Within DFT-PBE, SrHfO3 (space group R3m) is found to have a lowest zone-center optical phonon frequency (negative if imaginary) of -30.26 1/cm.
Pd2CaP2 (space group I4/mmm, no. 139) was studied in AM05, where its lowest zone-center optical phonon frequency (negative if imaginary) equals 90.11 1/cm.